AlGa₄N₄Sb in R3m was studied in GGA-PBEsol, where its formation energy from the elements equals -0.49 eV atom⁻¹. Measurements on unstrained YC2 (CaC2 type (C11a), body-centred tetragonal, I4/mmm) find a band gap of 0 eV (a metal, no gap). Within HISS, tetragonal YC2 in I4/mmm (-1% uniaxial strain along [110]) is found to have a calculated VBM–CBM gap of 0.00 eV. AlB2-type ScB₂ (+0.8% (0001) biaxial strain) was studied in GGA-PBEsol (remark: without LO-TO splitting), where its highest Γ-point phonon frequency equals 748 cm^-1. Within SevenNet-0 (machine-learned potential), ZnAgRhY in F4̄3m (remark: without LO-TO splitting) is found to have a highest Γ-point phonon frequency of 154 cm^-1. Ga₄SrO₇ in C2/c (uniaxial [010] strain of +1.5%) was studied in GGA-PBEsol, where its softest optical mode frequency at q = 0 (negative if unstable) equals 71.74 cm^-1, its mean high-frequency relative permittivity equals 3.383 and its directionally averaged long-wavelength refractive index equals 1.839. In₃Pd₂ in P3̄m1 (uniaxial [112̄0] strain of +1%) was studied in r²SCAN (remark: doubtful: the k-mesh, or the interpolation on it, may be too coarse; without LO-TO splitting), where its highest Γ-point phonon frequency equals 176 cm^-1. CoCs₂S₂F in P3̄m1 (uniaxial [0001] strain of +2.25%) was studied in r²SCAN, where its static ε_r equals 11.1. ordered Hg₀.₅Zn₀.₅Se in Cm was studied in r²SCAN, where its cell volume per atom equals 25.9 A^3/atom. Cu₂AuPd₅ in I4/mmm was studied in rMS-RPBEl (remark: doubtful: it includes the strain energy of another functional's geometry), where its formation energy from the elements equals -0.07 eV atom⁻¹. Within LDA, In2PSb in C2/m is found to have a DOS near E_F (about ±0.4 eV) of 0.454 states/eV per atom. CdHg3SSeTe2 in Cm was studied in Stillinger-Weber (force field), where its bulk modulus equals 49 GPa. Within MS-B86bl, AuHf in P4/nmm (in the TaAu lattice) (remark: doubtful) is found to have an average v_F of 4.019 10⁵ m/s.